Computed values

When Y8Cu7MgO20 (space group P1) is calculated with r2SCAN+U, the avg. Bader vol. (Y) is 12.5 Å³, the avg. Bader vol. (Cu) is 11.4 Å³, the avg. Bader vol. (Mg) is 5.0 Å³ and the avg. Bader vol. (O) is 14.3 Å³.
When Li5AgS3 (space group C2/c) is calculated with r2SCAN meta-GGA, the avg. Bader vol. (Li) is 3.6 Å³, the avg. Bader vol. (Ag) is 22.3 Å³ and the avg. Bader vol. (S) is 35.2 Å³.
We ran r2SCAN meta-GGA on SrPt2In7 (space group I4/mmm) and found that its avg. Bader vol. (Sr) is 19.2 Å³, its avg. Bader vol. (Pt) is 25.8 Å³ and its avg. Bader vol. (In) is 25.0 Å³.
We ran r2SCAN meta-GGA on RbNiIO6 (space group P312) and found that its avg. Bader vol. (Rb) is 26.8 Å³, its avg. Bader vol. (Ni) is 6.7 Å³, its avg. Bader vol. (I) is 8.7 Å³ and its avg. Bader vol. (O) is 14.6 Å³.
We ran r2SCAN meta-GGA on Mn2RuIr (space group P4/mmm) and found that its avg. Bader vol. (Mn) is 10.0 Å³, its avg. Bader vol. (Ru) is 15.5 Å³ and its avg. Bader vol. (Ir) is 18.2 Å³.
When Ag3AuF12 (space group P-1) is calculated with r2SCAN meta-GGA, the avg. Bader vol. (Ag) is 14.4 Å³, the avg. Bader vol. (Au) is 11.5 Å³ and the avg. Bader vol. (F) is 14.6 Å³.
We ran r2SCAN meta-GGA on ErPtGe2 (space group Immm) and found that its avg. Bader vol. (Er) is 16.0 Å³, its avg. Bader vol. (Pt) is 23.0 Å³ and its avg. Bader vol. (Ge) is 18.5 Å³.
We ran r2SCAN meta-GGA on Nb2RhAu (space group P4/mmm) and found that its avg. Bader vol. (Nb) is 14.0 Å³, its avg. Bader vol. (Rh) is 17.5 Å³ and its avg. Bader vol. (Au) is 19.7 Å³.
We ran r2SCAN+rVV10 on RaPrCuS3 (space group Cmcm) and found that its avg. Bader vol. (Ra) is 29.9 Å³, its avg. Bader vol. (Pr) is 19.1 Å³, its avg. Bader vol. (Cu) is 14.1 Å³ and its avg. Bader vol. (S) is 29.4 Å³.
When Mo12PtGe3 (space group Pmmm) is calculated with r2SCAN meta-GGA, the avg. Bader vol. (Mo) is 14.8 Å³, the avg. Bader vol. (Pt) is 18.7 Å³ and the avg. Bader vol. (Ge) is 15.4 Å³.
We ran r2SCAN meta-GGA on LaMgPt (space group Pnma) and found that its avg. Bader vol. (La) is 23.2 Å³, its avg. Bader vol. (Mg) is 7.7 Å³ and its avg. Bader vol. (Pt) is 39.3 Å³.
When YBiO2F2 (space group P-4m2) is calculated with r2SCAN meta-GGA, the avg. Bader vol. (Y) is 12.3 Å³, the avg. Bader vol. (Bi) is 17.1 Å³, the avg. Bader vol. (O) is 15.4 Å³ and the avg. Bader vol. (F) is 12.1 Å³.
When KGaPu2Cl8 (space group P2/m) is calculated with r2SCAN+U, the avg. Bader vol. (K) is 21.6 Å³, the avg. Bader vol. (Ga) is 24.8 Å³, the avg. Bader vol. (Pu) is 21.1 Å³ and the avg. Bader vol. (Cl) is 35.9 Å³.
When V2W3Mo3 (space group Immm) is calculated with r2SCAN meta-GGA, the avg. Bader vol. (V) is 11.3 Å³, the avg. Bader vol. (W) is 17.2 Å³ and the avg. Bader vol. (Mo) is 15.6 Å³.
When Pt7Ag5 (space group Pmm2) is calculated with r2SCAN meta-GGA, the avg. Bader vol. (Pt) is 16.7 Å³ and the avg. Bader vol. (Ag) is 14.9 Å³.
When ErAuSn (space group P63mc) is calculated with r2SCAN meta-GGA, the avg. Bader vol. (Er) is 16.7 Å³, the avg. Bader vol. (Au) is 27.2 Å³ and the avg. Bader vol. (Sn) is 25.1 Å³.
We ran r2SCAN meta-GGA on KNa2RhH6 (space group P-3m1) and found that its avg. Bader vol. (K) is 22.7 Å³, its avg. Bader vol. (Na) is 10.0 Å³, its avg. Bader vol. (Rh) is 18.6 Å³ and its avg. Bader vol. (H) is 11.9 Å³.
We ran r2SCAN meta-GGA on Sr2CuO2F (space group R-3m) and found that its avg. Bader vol. (Sr) is 18.2 Å³, its avg. Bader vol. (Cu) is 23.1 Å³, its avg. Bader vol. (O) is 16.8 Å³ and its avg. Bader vol. (F) is 16.6 Å³.
When Y3Ag3Zn8 (space group Immm) is calculated with r2SCAN meta-GGA, the avg. Bader vol. (Y) is 16.4 Å³, the avg. Bader vol. (Ag) is 20.8 Å³ and the avg. Bader vol. (Zn) is 17.9 Å³.
We ran r2SCAN meta-GGA on HfZn2Si (space group P4/mmm) and found that its avg. Bader vol. (Hf) is 13.9 Å³, its avg. Bader vol. (Zn) is 14.4 Å³ and its avg. Bader vol. (Si) is 18.8 Å³.
When C30H24N10O2 (space group P-1) is calculated with r2SCAN+rVV10, the avg. Bader vol. (C) is 9.8 Å³, the avg. Bader vol. (H) is 5.7 Å³, the avg. Bader vol. (O) is 17.4 Å³ and the avg. Bader vol. (N) is 14.3 Å³.
When Ag3Br2Cl (space group P3m1) is calculated with r2SCAN+rVV10, the avg. Bader vol. (Ag) is 24.5 Å³, the avg. Bader vol. (Br) is 34.1 Å³ and the avg. Bader vol. (Cl) is 28.8 Å³.
When Ca2MnCu3As4 (space group P-4m2) is calculated with r2SCAN meta-GGA, the avg. Bader vol. (Ca) is 13.9 Å³, the avg. Bader vol. (Mn) is 13.9 Å³, the avg. Bader vol. (Cu) is 14.6 Å³ and the avg. Bader vol. (As) is 24.0 Å³.
We ran r2SCAN meta-GGA on YTaO4 (yttrium tantalate) (space group P21/c) and found that its avg. Bader vol. (Y) is 12.6 Å³, its avg. Bader vol. (Ta) is 9.1 Å³ and its avg. Bader vol. (O) is 14.2 Å³.
When RhIr3 (space group I4/mmm) is calculated with r2SCAN meta-GGA, the avg. Bader vol. (Rh) is 12.7 Å³ and the avg. Bader vol. (Ir) is 14.5 Å³.
When Mn3Cr3W2O16 (space group P1) is calculated with r2SCAN+U, the avg. Bader vol. (Mn) is 7.3 Å³, the avg. Bader vol. (Cr) is 7.8 Å³, the avg. Bader vol. (W) is 8.7 Å³ and the avg. Bader vol. (O) is 12.9 Å³.
When SrAgGa (space group P63/mmc) is calculated with r2SCAN meta-GGA, the avg. Bader vol. (Sr) is 20.2 Å³, the avg. Bader vol. (Ag) is 30.1 Å³ and the avg. Bader vol. (Ga) is 27.3 Å³.
When Y3CoSn2 (space group Pnma) is calculated with r2SCAN meta-GGA, the avg. Bader vol. (Y) is 18.3 Å³, the avg. Bader vol. (Co) is 21.5 Å³ and the avg. Bader vol. (Sn) is 38.4 Å³.
When Pd6Cu5Ga (space group Cmmm) is calculated with r2SCAN meta-GGA, the avg. Bader vol. (Pd) is 15.7 Å³, the avg. Bader vol. (Cu) is 11.0 Å³ and the avg. Bader vol. (Ga) is 11.0 Å³.
We ran r2SCAN meta-GGA on RhPd2Pt6 (space group C2/m) and found that its avg. Bader vol. (Rh) is 13.6 Å³, its avg. Bader vol. (Pd) is 14.1 Å³ and its avg. Bader vol. (Pt) is 15.9 Å³.
When Co2Sn13 (space group P-1) is calculated with r2SCAN meta-GGA, the avg. Bader vol. (Co) is 15.1 Å³ and the avg. Bader vol. (Sn) is 27.5 Å³.
When VMn4Ru (space group C2) is calculated with r2SCAN meta-GGA, the avg. Bader vol. (V) is 11.7 Å³, the avg. Bader vol. (Mn) is 12.6 Å³ and the avg. Bader vol. (Ru) is 19.6 Å³.